The reaction O-H* + InMe2(dmp) → O-InMe2* + NMe2Pr (first ligand exchange; dmp = 3-dimethylaminopropyl) on hydroxylated bixbyite In2O3(111), with 3.4 bridging OH per nm² (1.78 nm² cell) was studied in rev-vdW-DF2//r²SCAN+rVV10 (remark: not checked against measurements; a bond of the adsorbed molecule has already changed), where its ΔE_ads before reaction (negative if bound) equals -0.90 eV.
The (Ta_Hf + Ca_Hf) complex in monoclinic hafnium(IV) oxide in P21/c (global-minimum configuration found for each charge state) was studied in DFT-HSE06 (remark: not checked against measurements), where its ΔE^f (q = -1, E_F = E_v, hydrostatic, ΔV/V_0 = -1.5%) equals 81 meV, its ΔE^f (q = -1, E_F = E_v, hydrostatic, ΔV/V_0 = +1.5%) equals -75 meV, its formation energy at -2% (001) biaxial strain relative to the unstrained crystal, charge state -1, Fermi level at the valence band maximum equals 232 meV, its formation energy at +2% (001) biaxial strain relative to the unstrained crystal, charge state -1, Fermi level at the valence band maximum equals -226 meV, its ΔE^f (q = -1, E_F = E_v, σ ∥ [100], ε = -1%) equals 68 meV and its ΔE^f (q = -1, E_F = E_v, σ ∥ [100], ε = +1%) equals -72 meV.